Simulation summary

1. capacitor stack at 0 V (film: wurtzite Al0.67Sc0.33N (0001), both electrodes: B-terminated TiB2 (0001)), 8 cation planes thick, ordered alloy with zigzag chains of the rarer cation, AlB2-type TiB2 strained to fit the film, abrupt single-domain model, planes counted from the interface that the polarization points away from: r²SCAN+rVV10 (remark: not checked against measurements; the electrode is strained by up to 6.8%; an electrode reconstructed) average cation charge from Bader analysis in cation layer 7 2.23 e, average cation charge from Bader analysis in cation layer 8 2.20 e
2. tetragonal BaTiO3(001) thin film (space group P4mm) with platinum (001) top and bottom electrodes shorted together, 13 cation planes thick, ending in BaO, fcc Pt strained to fit the film, abrupt single-domain model, planes counted from the interface that the polarization points away from: r²SCAN+rVV10 (remark: not checked against measurements) average cation charge from Bader analysis in cation layer 7 1.56 e, average cation charge from Bader analysis in cation layer 8 2.28 e, average cation charge from Bader analysis in cation layer 9 1.57 e, average cation charge from Bader analysis in cation layer 10 2.28 e, average cation charge from Bader analysis in cation layer 11 1.57 e, average cation charge from Bader analysis in cation layer 12 2.27 e
3. short-circuited TaN(111)/Ga0.67Sc0.33N(0001)/TaN(111) capacitor with a wurtzite film and N-terminated electrodes, 8 cation planes thick, ordered alloy with zigzag chains of the rarer cation, rock-salt TaN strained to fit the film, abrupt single-domain model, planes counted from the interface that the polarization points away from: r²SCAN+rVV10 (remark: not checked against measurements; the electrode is strained by up to 6.5%; an electrode reconstructed) average cation charge from Bader analysis in cation layer 7 1.70 e, average cation charge from Bader analysis in cation layer 8 1.72 e
4. short-circuited Pt(110)/Pca2_1-Hf0.5Zr0.5O2(001)/Pt(110) heterostructure, 8 cation planes thick, ordered alloy, fcc Pt strained to fit the film, abrupt single-domain model, polarization counted from cubic fluorite, polarized from bottom to top, with one O vacancy in the outermost layer at the bottom interface, one per 79 Å², neutral cell, planes counted from the interface that the polarization points away from: r²SCAN+rVV10 (remark: not checked against measurements; the electrode is strained by up to 5.7%; an electrode reconstructed) average cation charge from Bader analysis in cation layer 7 2.67 e, average cation charge from Bader analysis in cation layer 8 2.51 e
5. shorted TiN/KNbO3/TiN ferroelectric capacitor (tetragonal P4mm film, all layers (001)-oriented), 17 cation planes thick, ending in KO, rock-salt TiN strained to fit the film, abrupt single-domain model, polarity named as it started, planes counted from the interface that the polarization points away from: r²SCAN+rVV10 (remark: not checked against measurements; the electrode is strained by up to 6.0%; the film lost most of its polarization as it relaxed) average cation charge from Bader analysis in cation layer 7 0.83 e, average cation charge from Bader analysis in cation layer 8 2.82 e, average cation charge from Bader analysis in cation layer 9 0.83 e, average cation charge from Bader analysis in cation layer 10 2.80 e, average cation charge from Bader analysis in cation layer 11 0.83 e, average cation charge from Bader analysis in cation layer 12 2.81 e
6. short-circuited W(110)/Pca2_1-Hf0.5Zr0.5O2(001)/W(110) heterostructure, 8 cation planes thick, ordered alloy, bcc W strained to fit the film, abrupt single-domain model, polarization counted from cubic fluorite, with 1/2 H added for each outermost cation at its top interface, polarized toward the top interface, planes counted from the interface that the polarization points away from: r²SCAN+rVV10 (remark: not checked against measurements) average cation charge from Bader analysis in cation layer 7 2.66 e, average cation charge from Bader analysis in cation layer 8 2.35 e
7. short-circuited Ir(111)/Pca2_1-HfO2(001)/Ir(111) heterostructure, 8 cation planes thick, fcc Ir strained to fit the film, abrupt single-domain model, polarization counted from cubic fluorite, planes counted from the interface that the polarization points away from: r²SCAN+rVV10 (remark: not checked against measurements; the electrode is strained by up to 6.4%) average cation charge from Bader analysis in cation layer 7 2.66 e, average cation charge from Bader analysis in cation layer 8 2.44 e
8. ferroelectric Pca2_1 Hf0.5Zr0.5O2(001) film sandwiched between Ti-terminated TiN(111) electrodes under short-circuit conditions, 8 cation planes thick, ordered alloy, rock-salt TiN strained to fit the film, abrupt single-domain model, polarization counted from cubic fluorite, with 1/2 N added for each outermost cation at its top interface, polarized away from the top interface, planes counted from the interface that the polarization points away from: r²SCAN+rVV10 (remark: not checked against measurements; the film became distorted at an interface) average cation charge from Bader analysis in cation layer 7 2.54 e, average cation charge from Bader analysis in cation layer 8 1.97 e
9. capacitor stack at 0 V (film: wurtzite Al0.67Sc0.33N (0001), both electrodes: B-terminated ZrB2 (0001)), 8 cation planes thick, ordered alloy with zigzag chains of the rarer cation, AlB2-type ZrB2 strained to fit the film, abrupt single-domain model, planes counted from the interface that the polarization points away from: r²SCAN+rVV10 (remark: not checked against measurements) average cation charge from Bader analysis in cation layer 7 2.23 e, average cation charge from Bader analysis in cation layer 8 2.19 e
10. tetragonal KNbO3(001) thin film (space group P4mm) with palladium (001) top and bottom electrodes shorted together, 17 cation planes thick, ending in NbO2, fcc Pd strained to fit the film, abrupt single-domain model, planes counted from the interface that the polarization points away from: r²SCAN+rVV10 (remark: not checked against measurements) average cation charge from Bader analysis in cation layer 7 2.85 e, average cation charge from Bader analysis in cation layer 8 0.83 e, average cation charge from Bader analysis in cation layer 9 2.85 e, average cation charge from Bader analysis in cation layer 10 0.83 e, average cation charge from Bader analysis in cation layer 11 2.85 e, average cation charge from Bader analysis in cation layer 12 0.83 e
11. short-circuited metal-insulator-metal stack (metal: Pt(111), insulator: wurtzite GaN(0001)), 8 cation planes thick, fcc Pt strained to fit the film, abrupt single-domain model, planes counted from the interface that the polarization points away from: r²SCAN+rVV10 (remark: not checked against measurements) average cation charge from Bader analysis in cation layer 7 1.62 e, average cation charge from Bader analysis in cation layer 8 1.47 e
12. shorted SrRuO3(001)/PbZr0.5Ti0.5O3(001)/SrRuO3(001) MFM stack (tetragonal P4mm ferroelectric, RuO2 electrode termination), 17 cation planes thick, ending in PbO, ordered alloy, cubic perovskite SrRuO3 strained to fit the film, abrupt single-domain model, planes counted from the interface that the polarization points away from: r²SCAN+rVV10 (remark: not checked against measurements) average cation charge from Bader analysis in cation layer 7 1.40 e, average cation charge from Bader analysis in cation layer 8 2.46 e, average cation charge from Bader analysis in cation layer 9 1.40 e, average cation charge from Bader analysis in cation layer 10 2.46 e, average cation charge from Bader analysis in cation layer 11 1.40 e, average cation charge from Bader analysis in cation layer 12 2.46 e
13. short-circuited Mo(110)/Pca2_1-Hf0.5Zr0.5O2(001)/Mo(110) heterostructure, 8 cation planes thick, ordered alloy, bcc Mo strained to fit the film, single domain, polarization counted from cubic fluorite, with Si in place of all the outermost cations at its top interface, polarized toward the top interface, planes counted from the interface that the polarization points away from: r²SCAN+rVV10 (remark: not checked against measurements; an interface reacted) average cation charge from Bader analysis in cation layer 7 2.67 e, average cation charge from Bader analysis in cation layer 8 2.07 e
14. short-circuited Hf(0001)/Pca2_1-Hf0.5Zr0.5O2(001)/Hf(0001) heterostructure, 8 cation planes thick, ordered alloy, hcp Hf strained to fit the film, abrupt single-domain model, polarization counted from cubic fluorite, planes counted from the interface that the polarization points away from: r²SCAN+rVV10 (remark: not checked against measurements; the electrode is strained by up to 5.1%) average cation charge from Bader analysis in cation layer 7 2.66 e, average cation charge from Bader analysis in cation layer 8 2.06 e
15. a shorted capacitor of tetragonal (P4mm) PbZr0.5Ti0.5O3 (001) between MoO2-ended SrMoO3(001) electrodes, 17 cation planes thick, ending in PbO, ordered alloy, cubic perovskite SrMoO3 strained to fit the film, abrupt single-domain model, planes counted from the interface that the polarization points away from: r²SCAN+rVV10 (remark: not checked against measurements) average cation charge from Bader analysis in cation layer 7 1.40 e, average cation charge from Bader analysis in cation layer 8 2.46 e, average cation charge from Bader analysis in cation layer 9 1.40 e, average cation charge from Bader analysis in cation layer 10 2.46 e, average cation charge from Bader analysis in cation layer 11 1.40 e, average cation charge from Bader analysis in cation layer 12 2.46 e
16. short-circuited metal-insulator-metal stack (metal: Pt(111), insulator: wurtzite Al0.67Sc0.33N(0001)), 8 cation planes thick, ordered alloy with zigzag chains of the rarer cation, fcc Pt strained to fit the film, abrupt single-domain model, with Mg in place of all the outermost cations at its top interface, polarized away from the top interface, planes counted from the interface that the polarization points away from: r²SCAN+rVV10 (remark: not checked against measurements) average cation charge from Bader analysis in cation layer 7 2.24 e, average cation charge from Bader analysis in cation layer 8 2.20 e
17. tetragonal PbTiO3(001) thin film (space group P4mm) with platinum (001) top and bottom electrodes shorted together, 17 cation planes thick, ending in TiO2, fcc Pt strained to fit the film, abrupt single-domain model, with Nb in place of all the outermost cations at its top interface, polarized away from the top interface, planes counted from the interface that the polarization points away from: r²SCAN+rVV10 (remark: not checked against measurements) average cation charge from Bader analysis in cation layer 7 2.28 e, average cation charge from Bader analysis in cation layer 8 1.43 e, average cation charge from Bader analysis in cation layer 9 2.28 e, average cation charge from Bader analysis in cation layer 10 1.42 e, average cation charge from Bader analysis in cation layer 11 2.28 e, average cation charge from Bader analysis in cation layer 12 1.42 e
18. a shorted capacitor of tetragonal (P4mm) PbTiO3 (001) between RuO2-ended SrRuO3(001) electrodes, 17 cation planes thick, ending in PbO, cubic perovskite SrRuO3 strained to fit the film, abrupt single-domain model, with Ba in place of all the outermost cations at its top interface, polarized toward the top interface, planes counted from the interface that the polarization points away from: r²SCAN+rVV10 (remark: not checked against measurements) average cation charge from Bader analysis in cation layer 7 1.44 e, average cation charge from Bader analysis in cation layer 8 2.32 e, average cation charge from Bader analysis in cation layer 9 1.44 e, average cation charge from Bader analysis in cation layer 10 2.32 e, average cation charge from Bader analysis in cation layer 11 1.44 e, average cation charge from Bader analysis in cation layer 12 2.32 e
19. short-circuited metal-insulator-metal stack (metal: Mo(110), insulator: wurtzite AlN(0001)), 12 cation planes thick, bcc Mo strained to fit the film, abrupt single-domain model, planes counted from the interface that the polarization points away from: r²SCAN+rVV10 (remark: not checked against measurements) average cation charge from Bader analysis in cation layer 7 2.40 e, average cation charge from Bader analysis in cation layer 8 2.40 e, average cation charge from Bader analysis in cation layer 9 2.40 e, average cation charge from Bader analysis in cation layer 10 2.40 e, average cation charge from Bader analysis in cation layer 11 2.39 e, average cation charge from Bader analysis in cation layer 12 2.16 e
20. a shorted capacitor of wurtzite Al0.67Sc0.33N (0001) between Ti-ended TiN(111) electrodes, 12 cation planes thick, ordered alloy with zigzag chains of the rarer cation, rock-salt TiN strained to fit the film, abrupt single-domain model, planes counted from the interface that the polarization points away from: r²SCAN+rVV10 (remark: not checked against measurements; the electrode is strained by up to 5.6%) average cation charge from Bader analysis in cation layer 7 2.23 e, average cation charge from Bader analysis in cation layer 8 2.23 e, average cation charge from Bader analysis in cation layer 9 2.23 e, average cation charge from Bader analysis in cation layer 10 2.23 e, average cation charge from Bader analysis in cation layer 11 2.22 e, average cation charge from Bader analysis in cation layer 12 1.75 e
21. a shorted capacitor of wurtzite AlN (0001) between Si-ended NiSi2(111) electrodes, 8 cation planes thick, fluorite-type NiSi2 strained to fit the film, abrupt single-domain model, planes counted from the interface that the polarization points away from: r²SCAN+rVV10 (remark: not checked against measurements; the electrode is strained by up to 5.8%; an electrode reconstructed) average cation charge from Bader analysis in cation layer 7 2.40 e, average cation charge from Bader analysis in cation layer 8 2.29 e
22. a shorted capacitor of wurtzite Al0.67Sc0.33N (0001) between Al(111) electrodes, 8 cation planes thick, ordered alloy with zigzag chains of the rarer cation, fcc Al strained to fit the film, abrupt single-domain model, with 1 N added for each outermost cation at its top interface, polarized toward the top interface, planes counted from the interface that the polarization points away from: r²SCAN+rVV10 (remark: not checked against measurements; an electrode reconstructed) average cation charge from Bader analysis in cation layer 7 2.23 e, average cation charge from Bader analysis in cation layer 8 2.22 e
23. short-circuited NiAl(110)/wurtzite GaN(0001)/NiAl(110) capacitor, 8 cation planes thick, CsCl-type NiAl strained to fit the film, abrupt single-domain model, planes counted from the interface that the polarization points away from: r²SCAN+rVV10 (remark: not checked against measurements) average cation charge from Bader analysis in cation layer 7 1.61 e, average cation charge from Bader analysis in cation layer 8 1.23 e
24. short-circuited metal-insulator-metal stack (metal: Au(111), insulator: wurtzite Al0.67Sc0.33N(0001)), 8 cation planes thick, ordered alloy with zigzag chains of the rarer cation, fcc Au strained to fit the film, abrupt single-domain model, planes counted from the interface that the polarization points away from: r²SCAN+rVV10 (remark: not checked against measurements; an electrode reconstructed) average cation charge from Bader analysis in cation layer 7 2.24 e, average cation charge from Bader analysis in cation layer 8 2.20 e